## Al(CH$_3$)$_2$Cl* → Al(CH$_3$)$_2$* + Cl* on Al/Ru-terminated RuAl(110)
harmonic transition-state theory on r2SCAN+rVV10//rev-vdW-DF2 results
remark: the same calculation in rev-vdW-DF2 missed its lab check on barriers; it probably has a faster way to split; no saddle, as the path falls straight to the products; the slab's lower magnetic state isn't used
log10 of the forward rate constant in s⁻¹ (200 °C): 13.0
log10 of the forward rate constant in s⁻¹ (300 °C): 13.1
log10 of the forward rate constant in s⁻¹ (400 °C): 13.1
log10 of the backward rate constant in s⁻¹ (300 °C, per site at unit coverages): 11.8
log10 of the reaction probability per collision from the gas (300 °C): 0.0

## aluminum nitride, pair made of yttrium on the aluminum site and an aluminum vacancy, charge -1, spin 1, about Cs symmetry, nucleus: N with 2 Al at 1.78 to 1.79 Å and 1 Y at 2.10 Å, 3.16 Å from the atom with the most spin
PBEsol on HSE06 geometries results
isotropic ¹⁴N hyperfine coupling a: 9.58 MHz
axial ¹⁴N hyperfine coupling b (A∥ = a + 2b): 6.88 MHz
net spin on the atom (in its Voronoi cell): 0.325 electrons

## intermediate of the gas-phase ligand exchange Ni(Me-amd)2 + BH3 → NiH(Me-amd) + BH2N(C(CH3)(NCH3))(CH3), singlet, with both the old and the new bonds; Me-amd: N,N'-dimethylacetamidinate
ωB97X-D3(BJ) results
remark: spin-contaminated
B-N distance (bond that the reaction forms): 1.54 Å
B-N Mayer bond order (bond that the reaction forms): 0.87

## 2H-WSe$_2$ (P63/mmc) substitutionally doped with titanium to 6.7×10²⁰ cm⁻³ (4.17% of the tungsten sites), ordered uncharged dopants in a bulk layered crystal, r2SCAN+rVV10-optimized lattice of the undoped material, spin-orbit effects ignored
r2SCAN on r2SCAN+rVV10 geometries results
remark: not checked against measurements; one dopant per cell can't show mixed charge states
number of free holes per dopant: 2

## amorphous Ta$_2$O$_5$ with a surface OH concentration of 4.7 per nm², reaction O-H* + O-Ta(NMe2)4* → (O)2Ta(NMe2)3* + HNMe2 (later ligand exchange; following O-H* + Ta(NMe2)5 → O-Ta(NMe2)4* + HNMe2; the grafted Ta is bonded to one O and one OH of the surface), periodic surface cell, 1.27 nm²
r2SCAN+rVV10 results
remark: one patch of a glass that a learned potential made
Bader charge of the reacting Ta atom at the transition state: 2.76 e
Bader charge of the reacting N atom at the transition state: -1.22 e

## Rh(CH$_2$CHCH$_2$)(CO)_ad on the RhAl(110) facet terminated by both Al and Rh and already bearing AlCl at a surface density of 4.9 nm⁻², cell cross-section 1.01 nm^2
rev-vdW-DF2 results
remark: an adsorbed state may be short-lived
shortest bond from adsorbate Rh to surface Al: 2.54 Å
shortest bond from adsorbate Rh to surface Rh: 2.99 Å
shortest bond from adsorbate C to surface Rh: 2.20 Å
longest Rh-C bond length within the adsorbate: 2.50 Å
longest C-C bond length within the adsorbate: 1.48 Å
C-O bond length within the adsorbate: 1.15 Å

## solid Os2(C5H4Me)2(CO)4, hypothetical P21/c molecular crystal with 2 formula units in the primitive cell, packing taken from the Ru analog
r2SCAN-D4//rev-vdW-DF2 results
remark: the same calculation in rev-vdW-DF2 missed its lab check on differences between like compounds; melting and decomposition are ignored; this method overstates metal-organics' vapor pressures, on average over tenfold
log10 of the vapor pressure in Pa (25 °C): -5.9
log10 of the vapor pressure in Pa (175 °C): 1.6
log10 of the vapor pressure in Pa (225 °C): 3.1
log10 of the vapor pressure in Pa (275 °C): 4.4
sublimation temperature at a vapor pressure of 1 Torr: 463 K

## low quartz (silica), pair made of aluminum on the silicon site and sulfur on the oxygen site, charge +3, atom: O with 1 Si at 1.77 Å, 1 S at 1.78 Å and 1 Al at 1.85 Å, 1.5 Å from the defect
PBEsol ΔSCF on r2SCAN geometries results
remark: such values missed their lab check
core-level O 1s binding-energy shift (relative to the perfect crystal): 4.11 eV

## the aqueous cleavage of the Si-Si bond of Si(SiH3)2(OH)-SiH3 (a cluster model of silicon) by OH⁻, 2 further explicit waters, etchant at 1 mol/L, associative path
PBE0-D3(BJ)/SMD//B3LYP-D4 results
remark: this method missed its lab check
Gibbs energy barrier at 25 °C (largest rise from the reactants or any minimum reached first): 62.4 kJ/mol
log10 of the Eyring rate per bond in s⁻¹ (25 °C, 1 mol/L of etchant): 1.9

## bilayer of GaSe-type GaInTe2 (Te-In-Ga-Te from the bottom) on GaSe-type GaInTe2 (Te-Ga-In-Te from the bottom) in AbbA BaaB stacking, stacking listed bottom to top, anions in uppercase
optB86b-vdW results
remark: not checked against measurements
interlayer shear mode of rigid layers: 11.6 cm-1
interlayer breathing mode of rigid layers: 21.7 cm-1

## Mo-Al compound Mo$_3$Al (Pm$\bar{3}$n, cubic), vacancy-mediated beryllium diffusion, Be substituting for Mo together with an Mo vacancy as the initial state, whose lowest-energy solute-vacancy complex places Be on an Al site
r²SCAN results
remark: not checked against measurements; an upper bound; activation energies built on it missed their lab check
migration barrier (in all three dimensions): 2.77 eV
top of the highest hop in which the guest moves (above the lowest guest-vacancy pair): 2.14 eV

## diamond (carbon), beryllium-vacancy complex, net magnetization 2 μB (q = -2), 1 μB (q = -3)
HSE06 results
remark: an unsure charge correction; such values missed their lab check
relaxation energy (charge -2, from the geometry of charge -3): 0.14 eV
Huang Rhys factor (charge -2, from the geometry of charge -3): 2.3
effective phonon energy (charge -2, along the -2/-3 configuration coordinate): 60 meV
relaxation energy (charge -3, from the geometry of charge -2): 0.15 eV
Huang Rhys factor (charge -3, from the geometry of charge -2): 2.6
effective phonon energy (charge -3, along the -2/-3 configuration coordinate): 58 meV